Calculations on MoH2(cyclo[CCHCHCHCH])Cp adsorbed on Si-terminated hexagonal MoSi2(10-11) with rev-vdW-DF2 yield a shortest Mo–Si bond length between adsorbate and surface of 2.61 angstrom, a shortest molybdenum-molybdenum bond from adsorbate to surface of 3.19 angstrom, a shortest C–Si bond length between adsorbate and surface of 1.89 angstrom, a shortest H–Mo bond length between adsorbate and surface of 1.88 angstrom, a maximum Mo–C bond distance in the adsorbate of 2.36 angstrom and a largest C-C bond length inside the adsorbate of 1.50 angstrom.